crystal; symmetry; method; remark; result
C5H9NO2; P2_12_12_1, No. 19; r2SCAN+rVV10 shifted to the HSE06 gap; -; "refractive index at 589 nm (along a) 1.60; refractive index at 589 nm (along b) 1.61; refractive index at 589 nm (along c) 1.57"
Ta8Pt; Fmmm; r²SCAN; -; states at the Fermi level 0.82 per eV per atom
AuAsS4; P-1, No. 2; r2SCAN+rVV10 shifted to the HSE06 gap; -; "calculated onset above band gap 0.43 eV; onset of direct absorption at 10 per μm 2.85 eV; direct absorption at 589 nm 0.00 per μm; efficiency of an ideal solar cell 0.5 μm thick by direct absorption 12.9 %"
BiAlO3; Pmc2_1, No. 26; r2SCAN shifted to the HSE06 gap; -; "onset of direct absorption at 1 per μm 4.07 eV; calculated onset above band gap 0.47 eV; onset of direct absorption at 10 per μm 4.77 eV; direct absorption at 589 nm 0.00 per μm; efficiency of an ideal solar cell 0.5 μm thick by direct absorption 0.0 %"
Ag2Au9In; P4/mmm, No. 123; r²SCAN; -; resistivity times mean free path along worst axis 10.6 ×10⁻¹⁶ Ω m²
Ta2Ni3Al; P6_3/mmc, No. 194; r²SCAN; -; "mean Bader charge (Ta) 0.83 e; mean Bader charge (Ni) -1.11 e; mean Bader charge (Al) 1.67 e"
RbSb2O4(PO4); C2/c, No. 15; r²SCAN; -; "bulk over shear modulus 1.62; longitudinal sound speed 5.87 km/s; transverse sound speed 3.42 km/s; mean sound speed 3.79 km/s; Debye temperature 468 K; minimum lattice thermal conductivity 1.2 W/(m K)"
Ti4PdC2; Cmcm; r²SCAN; -; "interband ε2 (3 eV) 15; interband ε2 (5 eV) 9.9"
Pt4B3; C2/c; r²SCAN; -; energy of formation -0.2 eV/atom
cesium alanate; Pnma, No. 62; r²SCAN; -; "elastic constant (C11) 16.0 GPa; elastic constant (C12) 11.2 GPa; elastic constant (C13) 4.0 GPa; elastic constant (C22) 15.1 GPa; elastic constant (C23) 4.1 GPa; elastic constant (C33) 19.1 GPa"
Zr2InN; R-3m, No. 166; r²SCAN; -; states at the Fermi level 0.42 per eV per atom
NbCoRuRh; Pmmm, No. 47; r²SCAN; -; "elastic constant (C44) 174 GPa; elastic constant (C55) 153 GPa; elastic constant (C66) 158 GPa"
LaAlNpO6; P-31c, No. 163; r2SCAN+U; -; "mean Bader basin volume (La) 19.3 Å³; mean Bader basin volume (Al) 3.2 Å³; mean Bader basin volume (Np) 14.0 Å³; mean Bader basin volume (O) 14.7 Å³"
ZrTaZn4; F-43m, No. 216; r²SCAN; -; states at the Fermi level 0.51 per eV per atom
TaVMn2Fe2Ge2; P-4m2; r²SCAN; -; "absorption of a small sphere in water (400 to 700 nm) 12 μm²/μm³; absorption of a small sphere in water (700 to 1350 nm) 3.5 μm²/μm³"
C4H6N3NaO6; P2_1/c, No. 14; r2SCAN+rVV10; -; distance to the next valence band 0.00 eV
CsDy(C2O4)(SO4)·H2O; P2_1/c, No. 14; r2SCAN+rVV10 shifted to the HSE06 gap; -; "refractive index at 589 nm (at 34° from c) 1.58; refractive index at 589 nm (along b) 1.62; refractive index at 589 nm (at 51° from a) 1.69"
KGdMnS3; Cmcm, No. 63; r2SCAN+rVV10; -; "field gradient Vzz (K) -0.144 ×10²¹ V/m²; field gradient's asymmetry (K) 0.46; quadrupole coupling size (K) 0.210 MHz; highest NQR line (K) 0.109 MHz; field gradient Vzz (Gd) 9.95 ×10²¹ V/m²; field gradient's asymmetry (Gd) 0.44"
HfTaC; P3m1, No. 156; r²SCAN; -; "colour CIELAB (L*) 73; colour CIELAB (a*) -3; colour CIELAB (b*) 5; colour CIELAB (C*) 6"
Na2CeCo3F12; R-3m, No. 166; r2SCAN+U; -; energy of formation -2.8 eV/atom
HgC3NH4Br2; P-1, No. 2; r2SCAN+rVV10; -; "mean Bader basin volume (N) 14.4 Å³; mean Bader basin volume (H) 6.7 Å³; mean Bader basin volume (Hg) 22.4 Å³; mean Bader basin volume (C) 9.3 Å³; mean Bader basin volume (Br) 36.0 Å³"
BaZn2; Imma, No. 74; r²SCAN; -; "unscreened plasma energy of free electrons 3.62 eV; least unscreened plasma energy over polarisations 3.34 eV; lowest plasmon 10.09 eV; plasmonic quality −ε1/ε2 at 633 nm 0.03; sunlight absorbed by an opaque piece 38 %; daylight through a 10 nm film 24 %"
CaLaAl; R-3m; r²SCAN; -; volume 31 Å³/atom
PbNi(SeO3)2; Cmc2_1, No. 36; r2SCAN+U; -; "log moment slope with log volume -0.01; hydrostatic bulk modulus 64.0 GPa"
TlAgAuS2; P2/c; HSE06; -; calculated band gap with spin-orbit coupling 0.00 eV
Rb2Al2As2O7; P-3m1, No. 164; r²SCAN; -; "quadrupole coupling size (Al) 5.47 MHz; highest NQR line (Al) 1.64 MHz; field gradient Vzz (As) -25.2 ×10²¹ V/m²; field gradient's asymmetry (As) 0.00; quadrupole coupling size (As) 190 MHz; highest NQR line (As) 94.8 MHz"
Ba2Pd12Si7; P-6, No. 174; r²SCAN; -; "permittivity at 633 nm (ε1) -6.6; permittivity at 633 nm (ε2) 17"
Ac2NSBr; C2/m, No. 12; r2SCAN+rVV10; -; "electron density of states mass 0.53 m_e; effective density of conduction states at 300 K 9.6e+18 per cm³; distance to the next conduction band 1.06 eV; hole mass 2.1 m_e; hole density of states mass 5.2 m_e; effective density of valence states at 300 K 3e+20 per cm³"
Ba5In; C2/m; r²SCAN; metallic, and in good metals electrons carry most of the heat; "bulk over shear modulus 1.37; longitudinal sound speed 2.24 km/s; transverse sound speed 1.36 km/s; mean sound speed 1.50 km/s; Debye temperature 116 K; minimum lattice thermal conductivity 0.19 W/(m K)"
Y4Ti2Nb2O15; Imm2; r2SCAN shifted to the HSE06 gap; -; "onset of direct absorption at 1 per μm 4.31 eV; calculated onset above band gap 0.08 eV; onset of direct absorption at 10 per μm 4.44 eV; direct absorption at 589 nm 0.00 per μm; efficiency of an ideal solar cell 0.5 μm thick by direct absorption 0.0 %"
LaRhAuGa2; P4/nmm, No. 129; r²SCAN; -; "permittivity at 633 nm (ε1) -3.8; permittivity at 633 nm (ε2) 16"
Zr6CuSn2; P-62m; r²SCAN; -; "mean Bader charge (Zr) 0.95 e; mean Bader charge (Cu) -2.06 e; mean Bader charge (Sn) -1.83 e"